Computed values

CH₂C(O)CHCHCHCHCH* → CH₂C(O)CHCHCH* + C₂H₂* on Mo(110) by r2SCAN+rVV10//rev-vdW-DF2 (remark: the same calculation in rev-vdW-DF2 missed its lab check) => activation barrier relative to the adsorbed reactant 0.78 eV
InGaZnO₄ (amorphous, quench rate = 270 K/ps), Zn atom (bonded to 4 O and 1 H; to 4 O without the defect; 1.84 Å from the defect) at an O vacancy holding one H (charge +1; as H on metal; the missing O was bonded to 1 In, 1 Ga and 2 Zn; nearest metals Ga at 1.9 Å, Zn at 2.0 Å, In at 2.1 Å, Zn at 2.6 Å and Ga at 3.5 Å) by LAK on r2SCAN geometries (remark: such values missed their lab check; a learned potential made the glass) => C_Q(⁶⁷Zn) -13.7 MHz
an NbOI2-type monolayer of NbOCl2, at +4% biaxial strain, in a form with the cell's two metals shifted opposite ways, on the polar form's lattice by r2SCAN+rVV10 (remark: not checked against measurements) => energy relative to the polar phase 18.49 meV per 8-atom cell
gaseous Ru(CO)(PH3), name: carbonyl(phosphine)ruthenium by PBE0-D3(BJ)//ωB97X-D3(BJ) (remark: a ground state's spin is unsure) => singlet–triplet splitting ΔEST (singlet minus triplet, no ZPE) 0.05 eV
TiCl₃(ads) → TiCl₂(ads) + Cl(ads) on TiSi(210) (Si termination, b < c < a setting) by optB88-vdW//rev-vdW-DF2 (remark: the same calculation in rev-vdW-DF2 missed its lab check) => activation barrier relative to the adsorbed reactant 0.64 eV
(22-45)[1-100] symmetric tilt GB in hcp Hf by r2SCAN (remark: may depend on the cell's size) => minimum Hf-Hf internuclear distance 2.75 angstrom
zinc blende Ga0.75Sc0.25N with In on 16.7% of the cation sites, stress-free, one quasi-random Ga28Sc12In8N48 cell by PBEsol (remark: not checked against measurements) => unit-cell edge length a 4.664 angstrom
Mo₃₀Si₄₅O₂₅ with an amorphous structure, static configuration from a melt quench by r2SCAN + Kubo-Greenwood on PBEsol geometries (remark: this method missed its lab check on glasses; the true value may be far higher, owing to localization; such Si-rich glasses come out far too low; its elements have begun to separate, so it may depend on the cell's size; a learned potential made the glass) => residual resistivity 474 micro-ohm cm
B-for-Si substitution at the Si-terminated CoSi₂(111)/N-terminated TaN(0001) (WC-type) CSL interface, solute occupying the most compressed Si site, one per 0.86 nm², surface cells matched 7:12, rotated by 10.9°, TaN strained -2.2% and -2.2% by r2SCAN (remark: not checked against measurements; an idealized interface, with no sites tried inside the TaN; a lower structure may exist; the clean interface may be only metastable; the solute relaxes over 1 Å off that site) => energy of the segregated solute minus that of the solute on a substitutional site in bulk CoSi₂ -1.17 eV
electron-impact ion-pair formation from gas-phase ClF₃ giving ClF₂⁺ and F⁻ by B2GP-PLYP-D3(BJ)//ωB97X-D3(BJ) (remark: not checked against measurements) => thermodynamic energy threshold E_thr at 0 K 9.36 eV
polar orthorhombic (Pca21) ZrO2 with Ge on 6.25% of the cation sites, (111) film at +1% biaxial strain, one quasi-random Zr30Ge2O64 cell, single domain, axis 1 the long one and 3 along the polarization as counted from fluorite by LDA (remark: not checked against measurements) => piezoelectric strain coefficient d33,f of a clamped thin film, normal to the film plane -1.04 pm/V
polar o-ZrO₂ co-doped on the cation sublattice with Ga (3.12%) and Nb (3.12%), fully relaxed Zr₃₀GaNbO₆₄ supercell, one special quasi-random structure by r2SCAN+rVV10 => ρ 6.033 g/cm3, effective polar vibrational mode frequency 301 cm-1